Calculated properties

At the PBEsol level, γ′-Ni₃Al (Pm3̄m, No. 221) shows an average DOS within approximately ±0.2 eV of the Fermi level of 0.904 states/eV per atom, a mean carrier speed at the Fermi energy of 2.379 10⁵ m/s, an electron spin polarization in an energy window around EF of -39.00 %, a Hill-averaged shear modulus GH of 94.01 GPa, a VRH-averaged elastic modulus E of 244.2 GPa and a stiffness matrix element C11 of 268.2 GPa. In the lab, it shows a shear modulus of 77 GPa (γ', polycrystalline average), a Young's modulus of 200 GPa and a C11 of 224 GPa (single crystal).
At the PBEsol level, LiCo₂Sn (Fm3̄m, No. 225) (lattice fixed to that of LiPd₂Sn) (remark: doubtful: the average over energy may be far from the value at the Fermi level itself, and can even change the other way) shows an average DOS within approximately ±0.2 eV of the Fermi level of 1.209 states/eV per atom.
At the PBE+D3(BJ) level, Ag₂CuAl (P4/mmm, No. 123) (at p = 16 GPa) shows an average DOS within approximately ±0.2 eV of the Fermi level of 0.272 states/eV per atom and a mean carrier speed at the Fermi energy of 11.20 10⁵ m/s.
According to PW91, HfZn₂ (Fd3̄m, No. 227) (lattice fixed to that of HfW₂) has an average DOS within approximately ±0.2 eV of the Fermi level of 1.183 states/eV per atom.
At the PBE level, Hf₂Si₃CGe₄ (R3m, No. 160) (remark: doubtful) shows an average DOS within approximately ±0.2 eV of the Fermi level of 0.435 states/eV per atom.
According to rSCAN, TaMo2N3 (P-6m2) has an average DOS within approximately ±0.2 eV of the Fermi level of 0.429 states/eV per atom.
At the r2SCAN level, RuMnCoSi (F4̄3m, No. 216) shows an average DOS within approximately ±0.2 eV of the Fermi level of 0.441 states/eV per atom, a mean carrier speed at the Fermi energy of 1.868 10⁵ m/s, an electron spin polarization in an energy window around EF of 87.65 % and a largest local spin magnetic moment μ_spin of 3.134 Bohr magnetons.
According to RPBE, BaPtSi₃ (I4mm, No. 107) (-1.5% strain along the [001] axis, no transverse cell relaxation) has an average DOS within approximately ±0.2 eV of the Fermi level of 0.361 states/eV per atom, a strain energy of 2.110 meV atom⁻¹ and a uniaxial normal stress (compression negative) of -2.170 GPa.
According to r2SCAN, GaAl (Cm, No. 8) ([001]–[010] shear strain: +4.5%) has an average DOS within approximately ±0.2 eV of the Fermi level of 0.363 states/eV per atom.
At the r2SCAN level, Mn2ZnTe3 (P-3m1) (-1.5% uniaxial strain along [0001]) shows an average DOS within approximately ±0.2 eV of the Fermi level of 0.444 states/eV per atom, an electron spin polarization in an energy window around EF of 8.71 % and a largest local spin magnetic moment μ_spin of 4.184 Bohr magnetons.
According to PBEsol, B₂NAs (P3m1, No. 156) has an average DOS within approximately ±0.2 eV of the Fermi level of 0.053 states/eV per atom.
At the LDA level, Cd₄Sb₂Se (P6̄m2, No. 187) shows an average DOS within approximately ±0.2 eV of the Fermi level of 0.159 states/eV per atom.